First-principles data

Q: What does DFT-r2SCAN give for Hf41Si11N48, amorphous phase (without spin, neighbours within 0.45 Å of the summed covalent radii) (remark: a learned potential made the glass)?
A: The mean Hf-Hf coordination number is 8.65, the mean number of N neighbours of Hf is 4.78, the mean number of Si neighbours of Hf is 1.33, the mean number of Hf neighbours of N is 4.07, the mean number of Si neighbours of N is 0.24 and the mean number of Hf neighbours of Si is 5.11.